Calculated properties

When Ir(111) in contact with HfO$_{2}$(111) (baddeleyite type) is calculated with r2SCAN+rVV10 with HSE06 band edges, the electron barrier is 2.39 eV.

When 4H-SiC covered by a-Si$_{0.8}$P$_{0.2}$O$_{2.1}$ is calculated with r2SCAN with hybrid band edges (remark: a learned potential made the glass; this method failed a lab check: barrier for electrons), the electron barrier is 3.606 eV.

When a PtSb/β-Ga$_{2}$O$_{3}$(100) Schottky junction is calculated with r2SCAN with HSE06 band edges (remark: this method failed its lab check), the electron barrier is 1.22 eV and the hole barrier is 2.96 eV.

When a GdSi/AlGaAs$_{2}$(001) Schottky junction is calculated with r2SCAN with HSE06 band edges (remark: this method failed a lab check: a barrier's change between two contacts on one III–V crystal; this method failed a lab check: a barrier's change between two nitrides or other such compounds on Si or Ge; 4f levels left out), the electron barrier is 0.67 eV and the hole barrier is 1.07 eV.

We ran r2SCAN with hybrid band edges on InGaAs$_{2}$ covered by a-Si$_{0.8}$Al$_{0.2}$O$_{1.9}$ (remark: a learned potential made the glass; this method failed its lab check) and found that its electron barrier is 4.375 eV and its hole barrier is 4.082 eV.

When a PdSi/Ga$_{2}$AsP(001) Schottky junction is calculated with r2SCAN with HSE06 band edges (remark: this method failed a lab check: a barrier's change between two contacts on one III–V crystal; this method failed a lab check: a barrier's change between two nitrides or other such compounds on Si or Ge), the electron barrier is 1.18 eV and the hole barrier is 0.63 eV.

When YPd3 on InGaP2(001) is calculated with r2SCAN with HSE06 band edges (remark: this method failed its lab check), the electron barrier is 1.02 eV and the hole barrier is 0.71 eV.

When a Fe$_{3}$Si/GaN(0001) Schottky junction is calculated with r2SCAN with HSE06 band edges (remark: this method failed its lab check), the electron barrier is 1.37 eV and the hole barrier is 1.78 eV.